When intact adsorbed Ge(NMe2)4 on pristine copper (111) substrate (coverage 1.14 per nm²) is calculated with r²SCAN on r²SCAN+rVV10 geometries, the work function with the adsorbate is 2.95 eV.